DFT results

Calculations on Mg<sub>2</sub>Al<sub>2</sub>Se<sub>4</sub>S (#156) with the RPA on parting layers (on PBEsol's orbitals, with r²SCAN+rVV10's spacing and relaxation) yield a RPA exfoliation energy of 10.1 meV/Å^2. Calculations on Tl<sub>2</sub>S (#157) with the RPA on parting layers (on PBEsol's orbitals, with r²SCAN+rVV10's spacing and relaxation) yield a RPA exfoliation energy of 19.7 meV/Å^2. With the RPA on parting layers (on PBEsol's orbitals, with r²SCAN+rVV10's spacing and relaxation), we obtain for HfGe<sub>2</sub>F<sub>8</sub> (#12) a RPA exfoliation energy of 9.2 meV/Å^2. With the RPA on parting layers (on PBEsol's orbitals, with r²SCAN+rVV10's spacing and relaxation), we obtain for LuScO<sub>2</sub>I<sub>2</sub> (#25) a RPA exfoliation energy of 9.9 meV/Å^2. Calculations on Mg<sub>2</sub>Ga<sub>2</sub>Se<sub>3</sub>S<sub>2</sub> (#164) with the RPA on parting layers (on PBEsol's orbitals, with r²SCAN+rVV10's spacing and relaxation) yield a RPA exfoliation energy of 13.4 meV/Å^2. Calculations on TlAsO<sub>2</sub> (#9) with the RPA on parting layers (on PBEsol's orbitals, with r²SCAN+rVV10's spacing and relaxation) yield a RPA exfoliation energy of 17.1 meV/Å^2. Calculations on VO(PO4) (P4/n) with the RPA on parting layers (on PBEsol's orbitals, with r²SCAN+rVV10's spacing and relaxation) yield a RPA exfoliation energy of 19.8 meV/Å^2. Calculations on tetradymite Bi<sub>2</sub>Te<sub>2</sub>S with the RPA on parting layers (on PBEsol's orbitals, with r²SCAN+rVV10's spacing and relaxation) yield a RPA exfoliation energy of 18.3 meV/Å^2. With the RPA on parting layers (on PBEsol's orbitals, with r²SCAN+rVV10's spacing and relaxation), we obtain for 1T-HfSe2 (P-3m1) a RPA exfoliation energy of 17.5 meV/Å^2. Calculations on CdC<sub>4</sub>N<sub>2</sub>H<sub>4</sub>Cl<sub>2</sub> (#12) with the RPA on parting layers (on PBEsol's orbitals, with r²SCAN+rVV10's spacing and relaxation) yield a RPA exfoliation energy of 16.7 meV/Å^2. With the RPA on parting layers (on PBEsol's orbitals, with r²SCAN+rVV10's spacing and relaxation), we obtain for SbPO4 (P21/m) a RPA exfoliation energy of 28.7 meV/Å^2. Calculations on Sb3AsTe6 (Cm) with the RPA on parting layers (on PBEsol's orbitals, with r²SCAN+D4's spacing and relaxation) yield a RPA exfoliation energy of 18.1 meV/Å^2. Calculations on AlSiTe<sub>3</sub> (#162) with the RPA on parting layers (on PBEsol's orbitals, with r²SCAN+D4's spacing and relaxation) yield a RPA exfoliation energy of 14.8 meV/Å^2. Calculations on CdI2-type GeI<sub>2</sub> with the RPA on parting layers (on PBEsol's orbitals, with rev-vdW-DF2's spacing and relaxation) yield a RPA exfoliation energy of 12.6 meV/Å^2. With the RPA on parting layers (on PBEsol's orbitals, with r²SCAN+D4's spacing and relaxation), we obtain for MoTeSe (P-3m1) a RPA exfoliation energy of 21.4 meV/Å^2. Calculations on talc-1A (Mg<sub>3</sub>Si<sub>4</sub>O<sub>10</sub>(OH)<sub>2</sub>) with the RPA on parting layers (on PBEsol's orbitals, with r²SCAN+rVV10's spacing and relaxation) yield a RPA exfoliation energy of 7.1 meV/Å^2.